{"compound": "wurtzite ZnO", "system": "N_i, charge +1, spin 1, about Cs symmetry, nucleus: Zn with 3 O at 1.92 to 1.93 Å and 1 N at 2.07 Å, 2.07 Å from the atom with the most spin, mean of 2 alike", "method": "PBEsol on HSE06 geometries", "remark": "the isotropic part lacks core polarization", "⁶⁷Zn Fermi contact parameter a [MHz]": 6.04, "Zn-67 anisotropic HFCC A_dip (A∥ = A_iso + 2A_dip) [MHz]": 4.11}
{"compound": "pristine NiSi(010) in the Pnma setting with b as the smallest lattice parameter", "system": "surface Ni atom (bonded to 4 Si, and to Cl of the adsorbate; 0.2 Å above the adsorbate-free surface's top heavy atom) beside reacted SiHCl3 (split into Cl2HSi (on Ni and Si) and Cl (on Si)), θ = 0.89 nm⁻²", "method": "r²SCAN ΔSCF on r²SCAN+rVV10 geometries", "remark": "its lab check passed, but had no case like this; the thin slab distorts; the surface is metastable, as it has a lower form; other products may be lower", "nickel 2p3/2 core-electron binding energy shift (ΔCEBE) from the same level in the substrate [eV]": -0.91, "Ni 2p3/2 core-level shift excluding final-state screening, relative to the same line of the substrate [eV]": -0.92, "final-state component of the Ni 2p3/2 CLS (referenced to the substrate line) [eV]": 0.01}
{"compound": "clean Rh(111)", "system": "Cl atom (in AlCl2; bonded to Al, and to Rh of the surface) of reacted AlCl3 (split into AlCl2 (on Rh) and Cl (on Rh)), θ = 1.01 nm⁻²", "method": "RPBE ΔSCF on r²SCAN+rVV10 geometries", "remark": "its lab check passed, but had no case like this; other products may be lower", "Cl 2p3/2 core-level binding energy relative to E_F (calibrated against one experimental peak) [eV]": 198.57}
{"compound": "amorphous In-Ga-Zn oxide (In:Ga:Zn = 1:3:2)", "system": "O atom (bonded to 2 Ga and 1 Zn; 3.84 Å from the defect) at interstitial H (charge -1; as a hydroxyl; nearest metals Ga at 2.4 Å, In at 2.7 Å, In at 2.8 Å, Ga at 3.1 Å and Zn at 3.4 Å)", "method": "r2SCAN", "remark": "such values missed their lab check; a learned potential made the glass; metals trap two of the electrons, and in HSE06 such forms are almost never as stable as charge +1", "¹⁷O quadrupolar coupling constant C_Q [MHz]": 5.72, "EFG asymmetry parameter η": 0.07}
{"compound": "the gas-phase dissociative electron attachment e⁻ + WO(OH) → W(OH)⁻ + O", "method": "CCSD(T)//ωB97X-D3(BJ)", "remark": "not checked against measurements", "minimum energy thermochemically required for the reaction at 0 K [eV]": 6.74}
{"compound": "TiN(001)/monoclinic ZrO2(010)/TiN(001) capacitor with excess oxygen (5.5 atoms/nm²)", "system": "added O atom (bonded to 1 Ti at 1.76 Å and 1 Zr at 2.00 Å with an angle of 135°; 1.8 Å into the monoclinic ZrO2(010) from the electrode's outer plane) at interstitial O (1.8 Å into the monoclinic ZrO2(010) from the electrode's outer plane) in a stack", "method": "LAK ΔSCF on r²SCAN geometries", "remark": "atoms' shifts narrowly missed their lab check; one small model of the interface; includes a wider rearrangement of the stack; the shift's zero is unsure by a few tenths of an eV", "O 1s binding energy shift referenced to the average in defect-free monoclinic ZrO2(010) at 3–5.5 Å from the metal [eV]": -1.14}
{"compound": "hydroxylated m-HfO2(001) (7.6 bridging OH nm⁻²)", "system": "reaction O-H* + (O)2Hf(NEtMe)2* → (O)3Hf(NEtMe)* + HNEtMe (later ligand exchange; following O-H* + Hf(NEtMe)4 → O-Hf(NEtMe)3* + HNEtMe and then O-H* + O-Hf(NEtMe)3* → (O)2Hf(NEtMe)2* + HNEtMe; the grafted Hf is bonded to three O of the surface), surface supercell of 1.06 nm²", "method": "rev-vdW-DF2//r²SCAN+rVV10", "remark": "not checked against measurements; may be largely strain", "reaction energy including product desorption [eV]": 0.59, "ΔE_rxn (adsorbed products, before desorption) [eV]": -0.55, "desorption energy E_des (gaseous product) [eV]": 1.14}
{"compound": "1T-SnS2 monolayer, free-standing, with adjacent upper-face and lower-face S vacancies at minimum separation and one Ga atom", "system": "adsorbed state, relaxed", "method": "r²SCAN+rVV10", "Bader charge on the Ga atom [e]": 0.57, "nearest-neighbour Ga–S distance [Å]": 2.60, "nearest-neighbour Ga–Sn distance [Å]": 3.01}
{"compound": "single-silanol-terminated (101) surface of α-cristobalite SiO2 with a hydroxyl density of 4.9 nm⁻²", "system": "etch step (*O)3HfF + HCl(g) → (*O)2HfClF···*OH (HCl adding across the Hf-O back bond; Hf in place of the reacting Si atom), in-plane cell area of 1.63 nm²", "method": "r²SCAN+rVV10", "Hf-Cl distance at the transition state (a bond that the reaction forms) [Å]": 2.76, "O-H distance at the transition state (a bond that the reaction forms) [Å]": 1.50, "chlorine–hydrogen separation in the transition state for the bond that breaks [Å]": 1.38}
{"compound": "NH3⁺ + HfCl + 2e⁻ fragmentation channel of gas-phase HfCl(NH3) under electron impact", "method": "r²SCAN-D4//ωB97X-D3(BJ)", "remark": "not checked against measurements", "minimum energy thermochemically required for the reaction at 0 K [eV]": 11.12}
{"compound": "orthorhombic Hf0.5Zr0.5O2 between TiN(111) electrodes with 5.6 more O per nm²", "system": "O atom (bonded to 2 Zr at 2.10 to 2.43 Å and 2 Hf at 2.13 to 2.33 Å; 4.0 Å into the orthorhombic Hf0.5Zr0.5O2 from the electrode's outer plane that the polarization points away from) in a stack", "method": "r²SCAN ΔSCF", "remark": "atoms' shifts narrowly missed their lab check; one small model of the interface; the oxide has a head-to-head domain wall; the oxide's binding energies are probably too high", "O 1s core-level binding energy referenced to E_F and calibrated against one experimental peak [eV]": 531.59}
{"compound": "β-SiC", "system": "K_C, q = +3, defect density 1×10²⁰ cm⁻³, without phonon-carrier scattering", "method": "HSE06 (partly with r²SCAN force constants) + T-matrix and Boltzmann transport", "remark": "the same calculation in r2SCAN missed its lab check on dopants that give free carriers; the defect's scattering is probably a little low; may not be converged in the phonon mesh; from a small supercell, whose images affect the defect strongly", "κ_lat at room temperature with the defect modeled as a pure force-constant perturbation [W/(m K)]": 214}
{"compound": "bare CoSi2(111), ending in a Si-Co-Si trilayer", "system": "O atom (bonded to S) of intact adsorbed SOCl2, coverage 0.91 per nm²", "method": "r²SCAN ΔSCF on r²SCAN+rVV10 geometries", "remark": "its lab check passed, but had no case like this; at best metastable, as a reacted form is lower", "O 1s core-level binding energy relative to E_F (calibrated against one experimental peak) [eV]": 530.65}
{"compound": "gaseous ZrCl2(NEtMe)⁻", "system": "singlet, anion of: dichloro(ethylmethylamido)zirconium", "method": "B2GP-PLYP-D3(BJ)//ωB97X-D3(BJ)", "E(triplet) − E(singlet) [eV]": 0.28}
{"compound": "amorphous SiO2 with one OH group per six Si atoms (Si36O75H6 model)", "system": "reaction Si-OH + HCl → Si-Cl + H2O of one molecule with one Si-OH bond, one site selected for low TS energy, d(Si–O) = 1.61 Å, ∠Si–O–H = 125°, attacked Si with 4 O neighbors, leaving O with 1 H and 1 Si", "method": "transition-state theory on r²SCAN+rVV10", "remark": "not checked against measurements; the glass is a bond-switching model; may be several orders of magnitude too high; the highest of 2 saddles; no tunnelling or back reaction", "decadic logarithm of the rate coefficient in s⁻¹ for a molecule in the site neighbouring the bond at 25 °C": -4.3, "log10(r/s⁻¹) for the per-bond rate r at 25 °C and an equilibrium gas pressure of 1 bar": -6.7}
{"compound": "gas-phase dissociative ionization e⁻ + SiCl2(SMe) → SiCl2⁺ + SMe + 2 e⁻", "method": "B2GP-PLYP-D3(BJ)//ωB97X-D3(BJ)", "remark": "not checked against measurements", "minimum energy thermochemically required for the reaction at 0 K [eV]": 11.45}
{"compound": "thiophene adsorbed on bare RuO2(110)", "system": "molecular adsorption, coverage 0.85 nm⁻²", "method": "r²SCAN+rVV10", "remark": "the slab's magnetism is unchecked; the slab's magnetism is probably much exaggerated", "total Bader charge summed over the adsorbate atoms, net of nuclear charge [e]": 1.20, "Φ(with adsorbate) − Φ(without adsorbate) [eV]": -1.05, "absolute net spin population of the adsorbate from Hirshfeld analysis [μB]": 0.01}
{"compound": "adsorbed CO layer on Sc/Si-terminated ScSi(010) (lattice constants c < a < b)", "system": "A = 1.16 nm²", "method": "RPBE//rev-vdW-DF2", "remark": "not checked against measurements", "E_ads per adsorbate at 0.9 nm⁻² (average, negative = bound) [eV]": -1.16, "E_ads per adsorbate at 3.4 nm⁻² (average, negative = bound) [eV]": -1.14, "E_ads per adsorbate at 4.3 nm⁻² (average, negative = bound) [eV]": -1.02, "E_ads per adsorbate at 5.2 nm⁻² (average, negative = bound) [eV]": -0.94, "E_ads per adsorbate at 6.9 nm⁻² (average, negative = bound) [eV]": -0.79, "E_ads per adsorbate at 8.6 nm⁻² (average, negative = bound) [eV]": -0.65}
{"compound": "the reactant complex of the gas-phase ligand exchange CoCp2 + AlH3 → CoHCp + AlH2Cp", "system": "doublet", "method": "ωB97M-V//ωB97X-D3(BJ)", "remark": "not checked against measurements", "298 K enthalpy referenced to the isolated reactants [kJ mol⁻¹]": -20.8}
{"compound": "amorphous In-Ga-Zn-O (In:Ga:Zn = 1:2:1)", "system": "O atom (neighbours Ga at 1.81 Å (which has 4 O), Ga at 1.92 Å (5 O), In at 2.19 Å (6 O); 1.67 Å from the defect) at an O vacancy (charge +2; the missing O was bonded to 3 Ga; nearest metals Ga at 2.0 Å, Ga at 2.1 Å, Ga at 2.2 Å, Zn at 2.7 Å and Zn at 3.1 Å), 1 eV broadening applied, energy calibrant: measured ZnO peak", "method": "LAK with a full core hole on r²SCAN geometries", "remark": "such values missed their lab check; a learned potential made the glass", "oxygen K-edge photoabsorption onset (defined by σ reaching 0.25 Mb) [eV]": 532.32, "center of mass of the O K-edge XAS spectrum between 528 and 548 eV [eV]": 538.55, "energy position of peak 1 of 3 in the O K-edge X-ray absorption near-edge structure [eV]": 534.0, "absorption peak position E_peak at the O K edge (peak 2 of 3) [eV]": 540.4, "oxygen K-edge NEXAFS peak position (3rd peak out of 3) [eV]": 542.9}
{"compound": "oxygen vacancy (V_O) in amorphous indium zinc oxide with In:Zn = 5:1", "system": "O site coordinated to 3 In, mean of 7 sites", "method": "HSE06", "remark": "a learned potential made the glass; not checked against measurements", "E_m,min for one vacancy hop, q = +2 [eV]": 0.50}
{"compound": "the gas-phase dissociation AlF3(NCMe)⁻ → AlF3⁻ + MeCN", "system": "NCMe: acetonitrile", "method": "ωB97M-V//ωB97X-D3(BJ)", "remark": "not checked against measurements", "ΔE_diss(0 K) [eV]": 1.43}
{"compound": "reaction Ru(cyclo[C(C(CH3)2)CHCHC(CH3)CHCH])(chd)* → Ru(chd)* + cyclo[C(C(CH3)2)CHCHC(CH3)CHCH]* on Ru(0001)", "system": "chd: 1,3-cyclohexadiene", "method": "rev-vdW-DF2", "remark": "this method puts whole depositions too far uphill; a bond is so stretched that an adsorbate may be little more than its pieces", "reaction energy relative to isolated adsorbed species, without coadsorbate interactions [eV]": -0.97}
{"compound": "Ge(100)-(2×1), with one OH and one H on each dimer, and every OH on the same side of the row", "system": "band of the Ge-O stretch of OH bonded to Ge (3 modes per cell) at the reacting site before the step O-H* + SiMe3(NMe2) → O-SiMe3* + HNMe2, 1.3 nm² cell", "method": "rev-vdW-DF2", "remark": "not checked against measurements", "IR intensity per cell from the dynamic dipole normal to the surface [km/mol]": 74}